Calculated properties

Task: estimate the PET-OMat-S (machine-learned potential) result for Co₂NiAl₃ (C2/m).
Answer: lowest optical phonon frequency at Γ (imaginary shown as negative) 146.8 cm^-1

Task: estimate the SevenNet-0 (machine-learned potential) result for PtCu₂Al (F4̄3m).
Answer: lowest optical phonon frequency at Γ (imaginary shown as negative) 112.4 cm^-1

Task: estimate the PET-MAD-S 1.6 (machine-learned potential) result for Ga5P3AsSb (R3m).
Answer: lowest optical phonon frequency at Γ (imaginary shown as negative) 44.31 cm^-1, mean κ_lat (T = 300 K) 21.19 W/m·K, κph(300 K) perpendicular to the c axis 25.28 W/m·K, c-axis component of the lattice thermal conductivity tensor at 300 K 13.03 W/m·K and isotopically pure lattice thermal conductivity κ_pure at 300 K, averaged over x, y and z 21.77 W/m·K

Task: estimate the BEEF-vdW result for L10 CoPt (P4/mmm).
Answer: lowest optical phonon frequency at Γ (imaginary shown as negative) 149.9 cm^-1

Task: estimate the HSE result for Mg₃InN₃ (P4/mmm).
Answer: lowest optical phonon frequency at Γ (imaginary shown as negative) 102.4 cm^-1

Task: estimate the PET-OMat-S (machine-learned potential) result for L12 TiCo₃ ((110) plane strained biaxially by -2.4%).
Answer: lowest optical phonon frequency at Γ (imaginary shown as negative) 186.6 cm^-1

Task: estimate the PET-OMAD-S (machine-learned potential) result for ordered Hg₀.₂Cd₀.₈S₀.₂Se₀.₈ (Imm2).
Answer: lowest optical phonon frequency at Γ (imaginary shown as negative) 24.55 cm^-1, mean κ_lat (T = 300 K) 2.059 W/m·K and isotopically pure lattice thermal conductivity κ_pure at 300 K, averaged over x, y and z 2.079 W/m·K

Task: estimate the GAM result for chalcopyrite silver indium selenide (I4̄2d) (uniaxially strained by -1.5% along [110]).
Answer: lowest optical phonon frequency at Γ (imaginary shown as negative) 30.97 cm^-1

Q: What does r²SCAN give for Hf2RhCu3 (P4mm) (at 8 GPa)?
A: The lowest optical phonon frequency at Γ (imaginary shown as negative) is 82.15 cm^-1.

Q: What does HSE give for TaWMoAs₃ (R3)?
A: The lowest optical phonon frequency at Γ (imaginary shown as negative) is 127.3 cm^-1.

Task: estimate the GGA-PBEsol result for K₄OBrI (I4mm).
Answer: lowest optical phonon frequency at Γ (imaginary shown as negative) 41.57 cm^-1

Task: estimate the optPBE-vdW result for tetragonal SrCuO₂ ((001) plane strained biaxially by +1.6%).
Answer: lowest optical phonon frequency at Γ (imaginary shown as negative) 135.8 cm^-1

Task: estimate the r²SCAN result for ordered Hf₀.₅Zr₀.₅O₂ (I4̄m2) ((001) plane strained biaxially by +1.5%).
Answer: lowest optical phonon frequency at Γ (imaginary shown as negative) 131.5 cm^-1, mean κ_lat (T = 300 K) 16.68 W/m·K, κph(300 K) perpendicular to the c axis 20.49 W/m·K, c-axis component of the lattice thermal conductivity tensor at 300 K 9.068 W/m·K and isotopically pure lattice thermal conductivity κ_pure at 300 K, averaged over x, y and z 16.82 W/m·K

Task: estimate the GGA-PBEsol result for RuSi₂ (I4/mcm).
Answer: lowest optical phonon frequency at Γ (imaginary shown as negative) 63.23 cm^-1

Task: estimate the r²SCAN result for PbVO₂H (P4/mmm) (cell parameters taken from BaVO₂H) (remark: doubtful).
Answer: lowest optical phonon frequency at Γ (imaginary shown as negative) -212.6 cm^-1

Task: estimate the r2SCAN+D3(BJ) result for TaBSe (R3̄m).
Answer: lowest optical phonon frequency at Γ (imaginary shown as negative) 93.86 cm^-1

Q: What does GGA-PBEsol give for ordered Hf₀.₂₅Zr₀.₂₅Ti₀.₅NiGe (Pm) ([010]–[001] shear strain: +1.12%)?
A: The lowest optical phonon frequency at Γ (imaginary shown as negative) is 111.7 cm^-1.

Q: What does GGA-PBEsol give for SnS2 (Pnnm)?
A: The lowest optical phonon frequency at Γ (imaginary shown as negative) is -88.26 cm^-1.

Q: What does r²SCAN give for tungsten diarsenide (WAs₂) (C2/m) (+2.4% (010) biaxial strain, out-of-plane dimension fixed)?
A: The lowest optical phonon frequency at Γ (imaginary shown as negative) is 112.6 cm^-1.

Task: estimate the GGA-PBEsol result for CdInAlSe₄ (I4̄).
Answer: lowest optical phonon frequency at Γ (imaginary shown as negative) 60.60 cm^-1, average ε∞ 7.151, mean κ_lat (T = 300 K) 4.086 W/m·K, κph(300 K) perpendicular to the c axis 3.739 W/m·K, c-axis component of the lattice thermal conductivity tensor at 300 K 4.779 W/m·K and isotopically pure lattice thermal conductivity κ_pure at 300 K, averaged over x, y and z 4.152 W/m·K

Q: What does r²SCAN give for molybdenum mononitride (MoN) (P6₃/mmc) ((101̄0) plane strained biaxially by +1.2%)?
A: The lowest optical phonon frequency at Γ (imaginary shown as negative) is 104.8 cm^-1.

Q: What does MACE-MPA-0 (machine-learned potential) give for Sn₄Ge₇Si (P3m1) ((0001) plane strained biaxially by -1%)?
A: The lowest optical phonon frequency at Γ (imaginary shown as negative) is 29.44 cm^-1.

Task: estimate the vdW-DF3-opt2 result for thallium(I) fluoride (TlF) (P4/nmm) (1.5 GPa).
Answer: lowest optical phonon frequency at Γ (imaginary shown as negative) 39.22 cm^-1

Q: What does AM05 give for rhombohedral lanthanum gallate (R3̄c) ((0001) plane strained biaxially by +3.6%)?
A: The lowest optical phonon frequency at Γ (imaginary shown as negative) is 63.57 cm^-1, the average ε∞ is 5.151, the n_avg (long-wavelength limit, mean over directions) is 2.269 and the ne − no is -0.085.